Computed values

r²SCAN run on monoclinic HfO2 (P21/c), F on O's site next to a vacancy of O, in its lowest form at each charge (remark: the pair may not be bound; the supercell may bias an open shell's anisotropy; not checked against measurements) finished: lowest principal value of the elastic dipole (positive if it expands the crystal) (charge +2, Fermi level at the valence band top) = -6.2 eV, middle principal value of the elastic dipole (positive if it expands the crystal) (charge +2, Fermi level at the valence band top) = 0.8 eV, highest principal value of the elastic dipole (positive if it expands the crystal) (charge +2, Fermi level at the valence band top) = 2.7 eV
DD-r2SCAN run on diamond (C), N–O complex (NC–OC), minimum-energy configuration at every charge state finished: lowest principal value of the elastic dipole (positive if it expands the crystal) (charge 0) = -8.1 eV, middle principal value of the elastic dipole (positive if it expands the crystal) (charge 0) = 14.1 eV, highest principal value of the elastic dipole (positive if it expands the crystal) (charge 0) = 26.4 eV
HSEsol run on InGaZnO4 (P2/m), Hf–vacancy complex (HfIn–VGa), ordered cations, ground-state configuration in each charge state (remark: the supercell may bias an open shell's anisotropy; not checked against measurements) finished: lowest principal value of the elastic dipole (positive if it expands the crystal) (charge -1, Fermi level at the valence band top) = -2.1 eV, middle principal value of the elastic dipole (positive if it expands the crystal) (charge -1, Fermi level at the valence band top) = 3.8 eV, highest principal value of the elastic dipole (positive if it expands the crystal) (charge -1, Fermi level at the valence band top) = 8.2 eV
GGA-PBEsol run on β-Ga2O3, C interstitial (C_i), ground-state configuration along the migration path (remark: not checked against measurements) finished: lowest principal value of the elastic dipole (positive if it expands the crystal) (charge 0) = 8.5 eV, middle principal value of the elastic dipole (positive if it expands the crystal) (charge 0) = 12.0 eV, highest principal value of the elastic dipole (positive if it expands the crystal) (charge 0) = 22.0 eV
r²SCAN run on alpha-quartz SiO2 (P3221), interstitial F, in its lowest form at each charge (remark: not checked against measurements) finished: lowest principal value of the elastic dipole (positive if it expands the crystal) (charge -1, Fermi level at the valence band top) = -0.6 eV, middle principal value of the elastic dipole (positive if it expands the crystal) (charge -1, Fermi level at the valence band top) = 6.9 eV, highest principal value of the elastic dipole (positive if it expands the crystal) (charge -1, Fermi level at the valence band top) = 9.6 eV
DD-r2SCAN run on diamond cubic Si (Fd-3m), interstitial F next to interstitial O, in its lowest form at each charge finished: lowest principal value of the elastic dipole (positive if it expands the crystal) (charge +1, Fermi level at the valence band top) = 6.2 eV, middle principal value of the elastic dipole (positive if it expands the crystal) (charge +1, Fermi level at the valence band top) = 13.4 eV, highest principal value of the elastic dipole (positive if it expands the crystal) (charge +1, Fermi level at the valence band top) = 19.6 eV
HSE run on 3C-SiC (F-43m), Ni substituting for Si (NiSi), minimum-energy configuration at every charge state (remark: not checked against measurements) finished: lowest principal value of the elastic dipole (positive if it expands the crystal) (charge +1, Fermi level at the valence band top) = -1.8 eV, middle principal value of the elastic dipole (positive if it expands the crystal) (charge +1, Fermi level at the valence band top) = -1.8 eV, highest principal value of the elastic dipole (positive if it expands the crystal) (charge +1, Fermi level at the valence band top) = 6.3 eV
r²SCAN run on monoclinic ZrO2 (P21/c), O–O complex (O_i–O_i), minimum-energy configuration at every charge state (remark: the supercell may bias an open shell's anisotropy; not checked against measurements) finished: lowest principal value of the elastic dipole (positive if it expands the crystal) (charge +1, Fermi level at the valence band top) = 6.2 eV, middle principal value of the elastic dipole (positive if it expands the crystal) (charge +1, Fermi level at the valence band top) = 13.4 eV, highest principal value of the elastic dipole (positive if it expands the crystal) (charge +1, Fermi level at the valence band top) = 14.8 eV
DD-r2SCAN run on wurtzite GaN (P63mc), Al on Ga's site next to F on N's site, in its lowest form at each charge (remark: not checked against measurements) finished: lowest principal value of the elastic dipole (positive if it expands the crystal) (charge +2, Fermi level at the valence band top) = 2.2 eV, middle principal value of the elastic dipole (positive if it expands the crystal) (charge +2, Fermi level at the valence band top) = 8.7 eV, highest principal value of the elastic dipole (positive if it expands the crystal) (charge +2, Fermi level at the valence band top) = 9.1 eV
HSE run on AlN, B–Ge complex (BAl–GeAl), minimum-energy configuration at every charge state (remark: not checked against measurements) finished: lowest principal value of the elastic dipole (positive if it expands the crystal) (charge -1, Fermi level at the valence band top) = -2.8 eV, middle principal value of the elastic dipole (positive if it expands the crystal) (charge -1, Fermi level at the valence band top) = -0.6 eV, highest principal value of the elastic dipole (positive if it expands the crystal) (charge -1, Fermi level at the valence band top) = 17.3 eV
r²SCAN run on Ge, C–H complex (C_Ge–H_i), minimum-energy configuration at every charge state finished: lowest principal value of the elastic dipole (positive if it expands the crystal) (charge 0) = -9.5 eV, middle principal value of the elastic dipole (positive if it expands the crystal) (charge 0) = -9.5 eV, highest principal value of the elastic dipole (positive if it expands the crystal) (charge 0) = 5.5 eV
r²SCAN run on Cu2O (Pn-3m), interstitial Na, in the lowest form on its migration path (remark: not checked against measurements) finished: lowest principal value of the elastic dipole (positive if it expands the crystal) (charge +1, Fermi level at the valence band top) = -1.8 eV, middle principal value of the elastic dipole (positive if it expands the crystal) (charge +1, Fermi level at the valence band top) = -1.5 eV, highest principal value of the elastic dipole (positive if it expands the crystal) (charge +1, Fermi level at the valence band top) = 3.4 eV
HSE run on theta-Al2O3, F substituting for O (FO), minimum-energy configuration at every charge state (remark: not checked against measurements) finished: lowest principal value of the elastic dipole (positive if it expands the crystal) (charge -1, Fermi level at the valence band top) = -0.8 eV, middle principal value of the elastic dipole (positive if it expands the crystal) (charge -1, Fermi level at the valence band top) = 7.2 eV, highest principal value of the elastic dipole (positive if it expands the crystal) (charge -1, Fermi level at the valence band top) = 18.2 eV
HSE run on cubic In2O3, S–vacancy complex (SO–VO), ground-state configuration along the migration path (remark: a rival form or path lies close; not checked against measurements) finished: lowest principal value of the elastic dipole (positive if it expands the crystal) (charge +2, Fermi level at the valence band top) = 3.5 eV, middle principal value of the elastic dipole (positive if it expands the crystal) (charge +2, Fermi level at the valence band top) = 12.4 eV, highest principal value of the elastic dipole (positive if it expands the crystal) (charge +2, Fermi level at the valence band top) = 20.2 eV
GGA-PBEsol run on c-BN, W interstitial (W_i), ground-state configuration along the migration path (remark: a rival form or path lies close; not checked against measurements) finished: lowest principal value of the elastic dipole (positive if it expands the crystal) (charge +2, Fermi level at the valence band top) = 26.4 eV, middle principal value of the elastic dipole (positive if it expands the crystal) (charge +2, Fermi level at the valence band top) = 41.9 eV, highest principal value of the elastic dipole (positive if it expands the crystal) (charge +2, Fermi level at the valence band top) = 114.2 eV